Crystal, Symmetry, System, Functional, Formation energy [eV]
ordered InP0.6Sb0.4, "C2, No. 5", "Sb_P^0 (site 1 of 2), 30-atom cell, from the pure elements", r2SCAN, 0.40